* TaNbC2 in Pmm2, on the lattice of TaNbN2: PET-OMAD-S (machine-learned potential) softest optical mode frequency at q = 0 (negative if unstable) 138.1 cm^-1